rev-vdW-DF2 gives SrWON$_{2}$ (Cc, No. 9) a net moment of 0.00 μB per atom. r²SCANh gives Li$_{2}$Ta$_{2}$OSeF$_{8}$ (P4/n, No. 85) an energy of formation of -3.14 eV per atom. r²SCAN gives Sc3TaN4 (Pm-3m) a resistivity at 300 K of a square wire 8 nm wide in r2SCAN of 25.7 μΩ cm. HSE predicts that ZnCo2O4 (Fd-3m) (temperature: 300) has a lattice thermal conductivity along c at 300 K by the Boltzmann equation in HSE06 of 64.51 W/(m K). HSE predicts that KSi$_{3}$As$_{3}$ (Cmc2$_{1}$, No. 36) has a computed least direct gap of 1.68 eV. r²SCAN gives Ta$_{3}$Ge$_{2}$ (P4/mbm, No. 127) a computed band gap of 0.00 eV. r²SCAN gives BiNi$_{2}$O$_{4}$ (Fd$\bar{3}$m, No. 227) (remark: the magnetic order is undecided) a net moment of 0.44 μB per atom. r²SCAN predicts that the (11-1) surface of baddeleyite-type NbON (P21/c) has a surface energy of 1.31 J/m². r²SCAN gives tetragonal PbTiO$_{3}$ an electronic permittivity by r2SCAN of 5.94. In the lab, it shows an electronic permittivity of 6.25. r²SCAN gives Ti3Mo5Rh2 (P4/mmm) a computed band gap of 0.00 eV. r²SCAN predicts that Al2BiTe4 (No. 126) has a static permittivity of 17.2. r²SCAN gives Li6CuH8 (Fm-3m) a net moment of 0.00 μB per atom. r²SCAN predicts that Li4Si2H (C2/m) has a resistivity at 300 K of a square wire 8 nm wide in r2SCAN of 37.5 μΩ cm and a product of density and phonon-limited resistivity at 300 K of 27.6 μΩ cm g/cm³. r²SCAN predicts that a LiCaSb(210) slab (Pnma, No. 62) has a surface energy of 0.67 J/m². r²SCAN+U+rVV10 predicts that GeVF$_{8}$ (Pmna, No. 53) has a bulk modulus of 32 GPa. HSE predicts that Co2Ge3Te3 (R-3) has a computed band gap of 0.84 eV. r²SCAN gives BeB$_{2}$S$_{4}$ (I$\bar{4}$, No. 82) an electronic permittivity by r2SCAN of 6.05. r²SCAN+rVV10 predicts that LiBe$_{2}$InTe$_{4}$ (I$\bar{4}$, No. 82) has a shear modulus of 24 GPa and a Young's modulus of 60 GPa. r²SCAN gives Ba$_{2}$CaSc$_{2}$S$_{6}$ (C2/c, No. 15) a density of 3.69 g/cm³ and a cohesive energy of 5.22 eV/atom. Boltzmann equation in r²SCAN predicts that Mg$_{2}$GaSbN$_{4}$ (I$\bar{4}$2m, No. 121) (temperature: 300) has a mean lattice thermal conductivity in r2SCAN at 300 K of 74.8 W/(m K), a lattice thermal conductivity in its worst direction at 300 K by the Boltzmann equation in r2SCAN of 66.96 W/(m K), a ratio of the best direction's lattice thermal conductivity to the worst's at 300 K by the Boltzmann equation in r2SCAN of 1.18, a mean width of the phonons, as a share of their frequency, at 300 K by the Boltzmann equation in r2SCAN of 0.40 % and a share of the lattice thermal conductivity that is tunnelling between modes at 300 K by the Boltzmann equation in r2SCAN of 0.25 %. r²SCAN gives a Co$_{2}$TiO$_{6}$(11$\bar{1}$) slab (P2$_{1}$/c, No. 14) a work function of 7.11 eV. r²SCAN predicts that Sr$_{3}$(BO$_{3}$)P (P6$_{3}$/mmc, No. 194) has an energy of formation of -2.57 eV per atom. r²SCAN predicts that cristobalite-type PON (I2$_{1}$2$_{1}$2$_{1}$, No. 24) has a volume of 12.4 Å³ per atom. HSE predicts that WO$_{2}$ (Pmn2$_{1}$, No. 31) has a net moment of 0.00 μB per atom. r²SCAN+U predicts that CaCo$_{2}$O$_{4}$ (Pmmn, No. 59) has a bulk modulus of 164 GPa. r²SCAN+U predicts that Cs$_{4}$NiO$_{4}$ (I$\bar{4}$, No. 82) (remark: the magnetic order is undecided) has a largest atomic moment of 1.25 μB and a magnetisation of 0.11 T. r²SCAN predicts that the (112) surface of Zn2SnSiN4 (I-4) (remark: may be polar) has a surface energy of 2.38 J/m². r²SCAN+rVV10 predicts that In$_{7}$AlAs$_{8}$ (F$\bar{4}$3m, No. 216) has a lowest optical vibration at Γ of 42 cm⁻¹, a highest vibration at Γ, with the longitudinal shift of 327 cm⁻¹ and a polar coupling factor 1/ε∞ − 1/ε0 of 0.0155. r²SCAN's bands fitted to HSE06's (with spin-orbit coupling) predicts that Ag$_{2}$MgSnTe$_{4}$ (I$\bar{4}$, No. 82) (temperature: 900, bands: hse06, carriers: electrons, doping: 19) has a band gap of the bands used, in HSE06 with spin-orbit coupling of 0.90 eV. r²SCAN predicts that Al$_{2}$Ti$_{2}$SnGeSiO$_{13}$ (P3, No. 143) (temperature: 300) has a lattice thermal conductivity along c at 300 K by the Boltzmann equation in r2SCAN of 7.71 W/(m K). r²SCAN predicts that BaPb$_{2}$ (R$\bar{3}$m, No. 166) has a density of 7.48 g/cm³, an energy above competing phases of 83 meV/atom, a cohesive energy of 3.12 eV/atom and a states at Fermi level of 0.11 per eV per atom. r²SCAN gives TeO$_{2}$ (Pbca, No. 61) a mean electron mass of 0.90 electron masses.